First-principles data

At the optB88-vdW//rev-vdW-DF2 level, the loss of one H atom from adsorbed CCHCCHCHO to the Ru(0001) surface, leaving CCHCCHCO* and H* (remark: the same calculation in rev-vdW-DF2 missed its lab check) shows a forward barrier Ea,fwd, referenced to the adsorbed reactant of 0.27 eV.
At the RPBE//rev-vdW-DF2 level, the reaction NbH3(Cp)* → NbH2(Cp)* + H* on Si-terminated NbSi2(10-12) (remark: the surface itself rearranges) shows a forward barrier Ea,fwd, referenced to the adsorbed reactant of 0.29 eV.
At the r2SCAN+rVV10//rev-vdW-DF2 level, the reaction SiIN(CH3)2* → N(CH3)2* + SiI* on Si-terminated tetragonal MoSi2(112) (remark: the same calculation in rev-vdW-DF2 missed its lab check) shows a forward barrier Ea,fwd, referenced to the adsorbed reactant of 0.20 eV.
According to r2SCAN+rVV10//rev-vdW-DF2, the reaction CHNH* → CH* + NH* on Si/Ti-terminated C54-TiSi2(131) (axes a < b < c) (remark: the same calculation in rev-vdW-DF2 missed its lab check) has a forward barrier Ea,fwd, referenced to the adsorbed reactant of 1.26 eV.